hexagonal La2O3 [P-3m1], Mn on La's site, net spin 2 μB at charge +2 and 3 μB at charge +1 | HISS (remark: one charge is never the lowest (negative U); the carrier changes its orbital on the way; the host also self-traps holes; from an extrapolated curve; such barriers missed their lab check, and real ones can be far lower) | classical hole trapping barrier from configuration-coordinate potential energy curves, defect charge +1 before capture 0.00 eV
amorphous indium gallium zinc oxide with an atomic ratio of In:Ga:Zn = 1:1:2, H atom (neighbours Zn at 1.75 Å (which has 5 O); nearest O at 2.28 and 2.49 Å) with the most spin in its sphere at interstitial H (charge 0; as H on metal; nearest metals Zn at 1.7 Å, Zn at 2.3 Å, In at 2.7 Å, Ga at 2.7 Å and Zn at 3.0 Å) | r2SCAN (remark: a learned potential made the glass; this form is never the stable one in HSE06) | l = 0 component of the spin population in the atom's PAW augmentation sphere 0.259 electrons
HfZrO4 [Pc], N on O's site next to Si on Hf's site, polar orthorhombic phase, Hf and Zr in alternate (001) planes, charge -1, on the O site with 2 Hf at 2.12 to 2.24 Å and 2 Zr at 2.15 to 2.26 Å | r2SCAN | net atomic charge from Bader analysis for one Hf atom 3.0 Å from the center of the defect 2.63 e | avg. Bader charge (2 O sites, 3.2 Å from defect center) -1.28 e | net atomic charge from Bader analysis for one O atom 3.4 Å from the center of the defect -1.34 e | net atomic charge from Bader analysis for one Zr atom 3.6 Å from the center of the defect 2.65 e | avg. Bader charge (2 O sites, 3.7 Å from defect center) -1.33 e | net atomic charge from Bader analysis for one Zr atom 4.4 Å from the center of the defect 2.67 e
dried non-crystalline SiO$_2$ with strained, surface-exposed Si and free OH at an areal density of 1.4 nm⁻², C atom (bonded to 3 H and C) of intact adsorbed HexSH, surface coverage 0.69 nm⁻² | PBEsol ΔSCF on r2SCAN+rVV10 geometries (remark: its lab check passed, but had no case like this; one small patch, and a learned potential made the glass; the surface is metastable, as it has a lower form) | C 1s binding energy (referenced to the vacuum level of the adsorbate-free surface, calibrated to one measured line) 289.87 eV
gaseous NiCl2(thf), name: dichloro(tetrahydrofuran)nickel | ωB97M-V//ωB97X-D3(BJ) (remark: the singlet is spin-contaminated, so the true gap is probably about twice this) | singlet–triplet splitting ΔE$_{ST}$ (singlet minus triplet, no ZPE) 0.61 eV
gaseous Mo(CO)(NO), name: carbonyl(nitrosyl)molybdenum | binary-encounter-Bethe (BEB) theory on Hartree-Fock orbitals with an ωB97M-V threshold (remark: not checked against measurements; its ionization threshold is unsure; Hartree-Fock's electronic state may differ from DFT's; a ground state's spin is unsure) | 50 eV total electron ionisation (EI) cross-section 9.82 Å² | 70 eV total electron ionisation (EI) cross-section 10.6 Å² | 100 eV total electron ionisation (EI) cross-section 10.7 Å² | 200 eV total electron ionisation (EI) cross-section 8.94 Å² | 500 eV total electron ionisation (EI) cross-section 5.49 Å² | 1000 eV total electron ionisation (EI) cross-section 3.39 Å²
reaction 5 RhF6(g) + 13 SiH3CH3(g) → Rh5Si3(s) + 10 SiF3CH3(g) + 39/2 H2(g) + 3 CH3(g) | ωB97M(2) with measured sublimation enthalpies and rev-vdW-DF2's formation energy of the solid (remark: the same calculation in ωB97M-V missed its lab check) | ΔH_298K for the reaction -91.14 eV
tetragonal germanium(IV) oxide, substitutional arsenic impurity at the germanium site neighboring a vacancy on the oxygen sublattice, global-minimum configuration found for each charge state | r2SCAN (remark: not checked against measurements) | minimum principal component of the elastic dipole tensor, charge state +1, Fermi level at the valence band maximum (positive for expansion) -1.0 eV | intermediate principal value of the force dipole tensor (elastic dipole, positive for dilation of the crystal) in the +1 charge state, E$_F$ at the valence band top 3.3 eV | P$_1$ in the +1 charge state for E$_F$ = E$_v$ (elastic dipole principal values ordered P$_1$ ≥ P$_2$ ≥ P$_3$, positive for dilatation of the crystal) 13.6 eV
OH/H-terminated Ge(100)-(2×1) (one of each per dimer, all OH on the same side of the dimer row), band of the umbrella of CH3 bonded to N (6 modes per cell) at the reacting site after the step O-H* + Hf(NMe2)4 → O-Hf(NMe2)3* + HNMe2, simulation cell of 1.3 nm² | rev-vdW-DF2 (remark: not checked against measurements; the product may have lower forms) | IR intensity per cell from the dynamic dipole normal to the surface 2.1 km/mol
hydrogen interstitial close to the amorphous HfO$_2$/amorphous Al$_2$O$_3$ interface, host a-HfO$_2$, depth from interface 2: 2.3 Å, bonded neighbors: 1 O at q = +1, 2 Hf at q = -1 | HISS (remark: one site in one model; a metastable level in HSE06; the H stays a proton, with its electrons on the stack's own atoms; its depth differs with its charge; the same calculation in HSE06 missed its lab check) | (0/-1) charge transition level above the VBM of amorphous HfO$_2$ 3.07 eV
S at the coincidence interface of Ir(111) with two sheets of graphene, one solute atom per 0.83 nm², matched at 13:16 surface cells, rotated by 13.9°, graphene strained by -0.5% and -0.5% | r2SCAN+rVV10 (remark: not checked against measurements; an idealized interface, with no sites tried inside the graphene) | E$_{seg}$ at the most favorable segregation site, relative to a substitutional site in bulk Ir (negative if bound) -3.58 eV
gas-phase electron-impact dissociative ionization RhHCl$_2$ + e⁻ → RhHCl⁺ (rearranged) + Cl + 2e⁻ | r2SCAN-D4//ωB97X-D3(BJ) (remark: not checked against measurements; a ground state's spin is unsure) | thermochemical threshold at 0 K 11.70 eV
amorphous InGaZnO$_4$ with a low mass density of 5.24 g cm⁻³, Ga atom (neighbours O at 1.92, 1.93, 2.03 and 2.15 Å; H at 1.59 Å; nearest metal Zn at 2.95 Å; 1.59 Å from the defect) at an O vacancy holding two H (charge 0; as two H on metals; the missing O was bonded to 2 Ga and 1 Zn; nearest metals Ga at 1.9 Å, Zn at 2.1 Å, Ga at 2.2 Å, In at 3.4 Å and Ga at 3.7 Å) | LAK on r2SCAN geometries (remark: such values missed their lab check; a learned potential made the glass; the sign means little, as η is near 1) | ⁷¹Ga NMR quadrupolar coupling parameter C_Q 14.7 MHz | quadrupole asymmetry parameter η 0.94
wurtzite Al0.75Sc0.25N with Y on 16.7% of the cation sites, (0001) film at +2% biaxial strain, one quasi-random Al28Sc12Y8N48 cell, uniform polarization reversal through the layered hexagonal structure | r2SCAN+rVV10 | volume per cation at the transition state 23.05 Å^3 | c/a (TS) 1.333 | calculated E$_g$ (at the transition state) 1.68 eV
aqueous conversion of [TiCl(OH)4]⁻ (trigonal bipyramidal, singlet) to [TiOCl(OH)2]⁻ (tetrahedral, singlet), equation balanced using liquid H2O | ωB97M-V/SMD//B3LYP-D4 with no outer waters (remark: not checked against measurements) | standard Gibbs free energy change at 25 °C -1.9 kJ mol⁻¹
H at an O vacancy site in amorphous In Zn oxide with In and Zn in the atomic ratio 1:5, mean over 5 sampled sites with 4 Zn nearby | HSE06 (remark: a learned potential made the glass; not checked against measurements) | minimum one-step diffusion barrier for H hopping between metal neighbors in the +1 charge state 1.42 eV